Calculated properties

Task: estimate the PW6B95-D3(BJ)//ωB97X-D3(BJ) result for the gas-phase abstraction Hf(CH3O)4 + OH → Hf(CH3O)3(HCHO) + H2O (remark: the same calculation in ωB97M-V missed its lab check on transition metals' reaction enthalpies).
Answer: H(products) − H(reactants) at 298 K -98.9 kJ/mol

Task: estimate the r²SCAN result for layered hexagonal AlN (layers constrained to be planar) doped with 12.5% Mg on the cation sublattice and charge-compensated by 4.17% vacancies on the N sublattice (0 GPa, Al42Mg6N46 quasirandom supercell, single configuration) (remark: not checked against measurements).
Answer: ΔE vs. wurtzite (B4) 140.3 meV per formula unit

Task: estimate the HSE result for a C vacancy near the interface of SiO2 on the polar faces of 4H-SiC (model 3) (1.2 Å from the SiO2/4H-SiC(0001) interface (Si face, interface 1), on the SiC side, site bonded to 4 Si) (remark: one site in one model; the defect moves or rebonds away from this site; this method missed its lab check).
Answer: ε(+2/0) − E_VBM, 4H-SiC 1.35 eV, +2/0 transition level below the CBM of 4H-SiC 1.78 eV, thermodynamic charge-state transition energy (+2/0) measured from the valence band top of amorphous SiO2 3.86 eV and EC − Et (+2/0, a-SiO2) 3.61 eV

Q: What does RPBE//rev-vdW-DF2 give for the reaction N2H4* → 2 NH2* on Rh(211) precovered with 1.7 (MeCp) per nm² (periodic surface cell of 1.78 square nanometres) (remark: the layer has a lower arrangement that the search missed; any barrier to entering the layer is left out)?
A: The apparent activation barrier, referenced to the gas-phase reactant is -0.16 eV.